compound, symmetry, theory, result, experiment
MnAl₄, "I4/m, #87", r2SCAN meta-GGA, mass per unit volume 3.65 g cm⁻³; energy relative to competing phases 36 meV/atom; cohesive energy per atom 3.67 eV atom⁻¹; electronic density of states at the Fermi level N(E_F) 0.44 per eV per atom, MnAl4 (phase not stated): density = 3.624 g/cm³ (X-ray)
SrMn₇O₁₂, "Im3̄, #204", r2SCAN meta-GGA, mass per unit volume 5.45 g cm⁻³; energy relative to competing phases -13 meV/atom; cohesive energy per atom 5.15 eV atom⁻¹; electronic density of states at the Fermi level N(E_F) 0.13 per eV per atom, -
GdBiO₃, "R3̄, #148", r2SCAN meta-GGA, mass per unit volume 8.66 g cm⁻³; energy relative to competing phases 81 meV/atom; cohesive energy per atom 5.42 eV atom⁻¹, -
NaZn₂InTe₄, "I4̄2m, #121", r2SCAN+rVV10, mass per unit volume 4.99 g cm⁻³; energy relative to competing phases 59 meV/atom; cohesive energy per atom 2.72 eV atom⁻¹, -
Cu₃Se₂, "P4̄2₁m, #113", DFT (PBEsol), mass per unit volume 6.90 g cm⁻³; energy relative to competing phases -24 meV/atom; electronic density of states at the Fermi level N(E_F) 1.03 per eV per atom, "density = 6.604 g/cm³ (umangite, X-ray density)"
DyUN₂, "R3̄m, #166", r2SCAN meta-GGA, mass per unit volume 12.09 g cm⁻³; energy relative to competing phases 12 meV/atom; electronic density of states at the Fermi level N(E_F) 0.38 per eV per atom, -
BN (boron nitride), "P6₃/mmc, #194", r2SCAN meta-GGA, mass per unit volume 2.21 g cm⁻³; energy relative to competing phases -1220 meV/atom; cohesive energy per atom 6.87 eV atom⁻¹, "density = 2.28 g/cm³ (hexagonal), cohesive energy = 6.6 eV per atom (hexagonal)"
Ca₂Pb₂CuFeO₆, "Pnc2, #30", r2SCAN+U, mass per unit volume 6.74 g cm⁻³; energy relative to competing phases 56 meV/atom, -
Li3Sr3Ni4N4, Immm, r2SCAN meta-GGA, mass per unit volume 4.08 g cm⁻³; energy relative to competing phases -23 meV/atom; cohesive energy per atom 3.99 eV atom⁻¹; electronic density of states at the Fermi level N(E_F) 0.41 per eV per atom, -
BiIn3Te2, P-3m1, r2SCAN+rVV10, mass per unit volume 7.53 g cm⁻³; energy relative to competing phases 40 meV/atom; cohesive energy per atom 2.85 eV atom⁻¹; electronic density of states at the Fermi level N(E_F) 0.30 per eV per atom, -
La₄Mg₃Ni₂, "P2/m, #10", r2SCAN meta-GGA, mass per unit volume 5.08 g cm⁻³; energy relative to competing phases 0 meV/atom; cohesive energy per atom 3.55 eV atom⁻¹; electronic density of states at the Fermi level N(E_F) 0.96 per eV per atom, -
Mg₂Pt₃Sn₂, "P4̄m2, #115", r2SCAN meta-GGA, mass per unit volume 11.14 g cm⁻³; energy relative to competing phases 88 meV/atom; cohesive energy per atom 4.50 eV atom⁻¹; electronic density of states at the Fermi level N(E_F) 0.38 per eV per atom, -
TlPaO₃, "Pm3̄m, #221", r2SCAN meta-GGA, mass per unit volume 9.57 g cm⁻³; energy relative to competing phases -44 meV/atom; cohesive energy per atom 6.34 eV atom⁻¹, -
MgInGaO₄, "R3m, #160", r2SCAN meta-GGA, mass per unit volume 5.58 g cm⁻³; energy relative to competing phases 30 meV/atom; cohesive energy per atom 4.87 eV atom⁻¹, -
Ni₂Rh₇, "P3̄1m, #162", r2SCAN meta-GGA, mass per unit volume 11.71 g cm⁻³; energy relative to competing phases 37 meV/atom; cohesive energy per atom 5.23 eV atom⁻¹; electronic density of states at the Fermi level N(E_F) 1.21 per eV per atom, -
B4C, Cm, r2SCAN meta-GGA, mass per unit volume 2.54 g cm⁻³; energy relative to competing phases -42 meV/atom; cohesive energy per atom 6.60 eV atom⁻¹, "B4C (R-3m): density = 2.52 g/cm³ (rhombohedral), cohesive energy = 3020 kJ/mol"